IrIn6Se2S (space group P1) by GGA-PBEsol => density of states within about 0.4 eV of the Fermi energy 0.238 states/eV per atom, VRH shear modulus G 13.37 GPa, VRH Young's modulus 35.69 GPa, Poisson's ratio (Voigt–Reuss–Hill average) 0.335
Sr3Sc2Cu2O5Se2 (space group No. 139), bismuth dopant on a selenium site (BiSe), substitution level 1/4 by optPBE-vdW (remark: doubtful: it includes the strain energy of another functional's geometry) => substitution energy E_sub 2.37 eV
Y2Sc4AsS5 (space group No. 1) by HSE => calculated band gap 0.00 eV
orthorhombic perovskite SmScO3 by r²SCAN => E_form -3.68 eV atom⁻¹
Zr3C2O (space group C2/m) by HSE (remark: doubtful: it includes the strain energy of another functional's geometry) => E_form -1.66 eV atom⁻¹
TiCu2 (space group No. 194) by GGA-PBEsol => E_form -0.06 eV atom⁻¹
TaMo (100) (space group No. 12), 7.9 Å slab by EAM (force field) => surface energy 2.55 J/m2
BaPt2P (space group No. 141), tellurium dopant on a phosphorus site (TeP), substitution level 1/8 by GGA-PBEsol => substitution energy E_sub 0.63 eV
CuAgAu2Ga4O8 (space group No. 12) by r²SCAN => V/N 11.7 Å³/atom
V5Ir (010) (space group No. 65), 18.7 Å slab by HSE => density of states within about 0.2 eV of the Fermi energy 0.640 states/eV per atom
TiRh8 (110) (space group No. 139), 11.4 Å slab by r²SCAN+SOC => E_vac − E_F 4.81 eV
ErTlSe2 (11-20) (space group No. 166), 4.1 Å slab by HSE => ionization energy 5.68 eV
Ba2Sr4Bi3O2 (101) (space group No. 139), 14.9 Å slab by HSE => E_vac − E_F 2.98 eV
ThFe2Si2 (100) (space group No. 139), 8.0 Å slab by r²SCAN (remark: doubtful: a missing or small moment may come from starting with too little spin, or none) => density of states within about 0.2 eV of the Fermi energy 0.832 states/eV per atom
Pd12Au3Sb (space group P4/mmm), neutral Au-on-Pd antisite (site 5 of 5), 32-atom cell by GGA-PBEsol => density of states within about 0.4 eV of the Fermi energy 1.044 states/eV per atom
YRh2Zn2 (101) (space group No. 127), 11.2 Å slab by GGA-PBEsol => calculated band gap 0.00 eV